DFT results

P2Se3, two-dimensional (2D) nanosheet, uniaxial strain of +1% in the sheet plane, transverse to the shortest primitive vector | DFT (PBE) (remark: doubtful: it relaxed to a cell whose proportions differ from the given one's by over 8%) | directional harmonic mean hole mass ⟨1/m_h*⟩⁻¹ 3.124 m0 | energy relative to the unstrained structure 0.427 meV/atom | uniaxial stress (tension positive) 0.254 N/m